Relaxed structures from a DFT study of SiMe2(NMe2)2 adsorbed on 4H-SiC(0001), with one H on each top Si atom

They can include metastable forms and reference structures, such as a clean host or a free molecule. Learned potentials proposed many of the starting structures, and made any amorphous part.

A slab (C54H42N2Si49), relaxed in r2SCAN+rVV10 with the first 36 atoms held:
147
Lattice="10.6518 0 0 -5.3259 9.2248 0 0 0 32" pbc="T T F"
H 0 0 5
H 5.326 0 5
H 2.663 1.537 5
H 7.989 1.537 5
H 0 3.075 5
H 5.326 3.075 5
H -2.663 4.612 5
H 2.663 4.612 5
H 0 6.15 5
H 5.326 6.15 5
H -2.663 7.687 5
H 2.663 7.687 5
C 0 0 6.098
C 5.326 0 6.098
C 2.663 1.537 6.098
C 7.989 1.537 6.098
C 0 3.075 6.098
C 5.326 3.075 6.098
C -2.663 4.612 6.098
C 2.663 4.612 6.098
C 0 6.15 6.098
C 5.326 6.15 6.098
C -2.663 7.687 6.098
C 2.663 7.687 6.098
Si 3.551 0 6.729
Si 8.877 0 6.729
Si 0.888 1.537 6.729
Si 6.213 1.537 6.729
Si -1.775 3.075 6.729
Si 3.551 3.075 6.729
Si 0.888 4.612 6.729
Si 6.213 4.612 6.729
Si -1.775 6.15 6.729
Si 3.551 6.15 6.729
Si -4.438 7.687 6.729
Si 0.888 7.687 6.729
C 3.551 0 8.617
C 8.877 0 8.617
C 0.888 1.537 8.617
C 6.214 1.537 8.617
C -1.775 3.075 8.617
C 3.551 3.075 8.617
C 0.888 4.612 8.617
C 6.214 4.612 8.617
C -1.775 6.15 8.617
C 3.551 6.15 8.617
C -4.438 7.687 8.617
C 0.888 7.687 8.617
Si 0 -0.001 9.246
Si 5.326 0 9.246
Si 2.663 1.537 9.246
Si 7.989 1.538 9.246
Si 0 3.075 9.246
Si 5.326 3.075 9.246
Si -2.663 4.612 9.246
Si 2.663 4.612 9.246
Si 0 6.15 9.246
Si 5.326 6.15 9.246
Si -2.663 7.687 9.246
Si 2.663 7.687 9.246
C 0 -0.001 11.129
C 5.326 0 11.129
C 2.663 1.538 11.13
C 7.989 1.537 11.129
C 0 3.075 11.129
C 5.326 3.075 11.13
C -2.663 4.612 11.129
C 2.663 4.612 11.13
C 0 6.15 11.129
C 5.326 6.15 11.129
C -2.663 7.687 11.129
C 2.663 7.687 11.129
Si 1.775 0 11.764
Si 7.101 -0.001 11.763
Si -0.887 1.537 11.762
Si 4.438 1.537 11.765
Si 1.775 3.075 11.764
Si 7.102 3.075 11.765
Si -0.887 4.612 11.763
Si 4.439 4.612 11.764
Si -3.55 6.15 11.764
Si 1.776 6.15 11.764
Si -0.888 7.688 11.763
Si 4.439 7.687 11.764
C 1.775 0.001 13.656
C -0.888 1.536 13.652
C 4.438 1.537 13.658
C 1.775 3.075 13.657
C 7.102 3.075 13.659
C -0.886 4.612 13.654
C 4.439 4.612 13.656
C -3.55 6.15 13.656
C 1.775 6.15 13.656
C -0.888 7.688 13.654
C 4.439 7.687 13.658
C 1.775 9.224 13.655
Si 0 0.001 14.273
Si 5.326 -0.001 14.273
Si 2.662 1.538 14.274
Si 7.99 1.535 14.269
Si -0.002 3.073 14.272
Si 5.326 3.075 14.274
Si -2.66 4.614 14.275
Si 2.663 4.612 14.272
Si 5.327 6.149 14.273
Si -0.001 6.151 14.27
Si -2.664 7.688 14.272
Si 2.663 7.687 14.273
H -0.002 0.004 15.764
H 2.662 1.538 15.765
H 7.996 1.526 15.759
H -0.013 3.062 15.762
H 5.322 3.076 15.765
H -2.647 4.622 15.764
H 2.669 4.612 15.762
H 5.329 6.147 15.765
H -0.004 6.159 15.759
H -2.665 7.691 15.762
H 2.661 7.687 15.765
H 0.001 9.222 15.765
H 7.3 2.893 17.496
H 0.508 4.482 17.473
H -1.621 6.494 17.688
H 9.364 1.691 17.976
H 1.664 5.739 17.955
H 7.04 4.497 18.179
H 2.016 4.033 18.28
C 1.21 4.781 18.253
C 7.455 3.511 18.388
N -1.784 3.598 18.704
C -1.857 6.497 18.755
C -1.197 2.284 18.894
H -2.938 6.613 18.857
H -0.138 2.377 19.138
H 6.867 3.056 19.203
H -1.393 7.386 19.193
N 0.534 4.863 19.528
Si -1.184 4.963 19.589
H 8.965 1.715 19.701
H 1.883 6.214 20.453
C 1.423 5.226 20.608
H 2.241 4.499 20.697
H -2.799 4.893 21.436
C -1.709 4.965 21.385
H 0.893 5.247 21.559
H -1.299 4.114 21.932
H -1.423 5.878 21.912
